Simulation summary

With DFT-HSE06, we obtain for N on O's site in amorphous In-Ga oxide (In:Ga = 1:5) (at an O site originally bonded to Ga at 1.87 Å, Ga at 1.89 Å, In at 2.13 Å, Fermi level at the conduction band minimum, against ½N2 and ½O2) (remark: a learned potential made the glass; not checked against measurements, and a related check on crystals missed; one site in one model) a defect formation energy E^f[X^q] for q = +1 of 5.56 eV and a defect formation energy E^f[X^q] for q = -1 of 3.32 eV.
With HISS, we obtain for amorphous Ga2O3 with one added water molecule (intact or forming two hydroxyl groups) (at a site beside a void where it rests at charge 0 as two hydroxyls, with O bonded to Ga at 1.88 Å, Ga at 1.95 Å, and O bonded to Ga at 1.99 Å, Ga at 2.03 Å, Fermi level at the conduction band minimum, against water vapour) (remark: a learned potential made the glass; not checked against measurements, and a related check on crystals missed; without dispersion; one site in one model; includes a lasting rearrangement of the glass) a defect formation energy E^f[X^q] for q = 0 of -0.74 eV.
Calculations on adsorbed H atom on O-precovered Rh(111), O precoverage 11.9 × 10¹⁴ cm⁻² (slab cell with a surface area of 1.01 nm²) with r2SCAN+rVV10//rev-vdW-DF2 (remark: the same calculation in rev-vdW-DF2 missed its lab check on clean surfaces; the slab's lower magnetic state isn't used) yield a H2(g)-referenced formation energy of -0.25 eV and a change in adsorption energy relative to the clean surface (positive = weaker binding) of 0.39 eV.
Calculations on amorphous indium gallium zinc oxide (In:Ga:Zn = 5:1:3 in atomic ratio) with interstitial chlorine (at a site where it rests at charge -1 as a chloride ion, with Cl bonded to In at 2.38 Å, Zn at 2.50 Å, Ga at 2.67 Å, Fermi level at the conduction band minimum, against ½Cl2) with DFT-HSE06 (remark: a learned potential made the glass; not checked against measurements; one site in one model) yield a defect formation energy E^f[X^q] for q = -1 of -0.43 eV.